First-principles data

With r2SCAN+rVV10, we obtain for polar orthorhombic (Pca21) ZrO2 with Y on 6.25% of the cation sites and V on 6.25% of the cation sites (stress-free, one quasi-random Zr28Y2V2O64 cell, single domain, axis 1 the long one and 3 along the polarization as counted from fluorite) a frozen-ion elastic constant C33 of 431 GPa.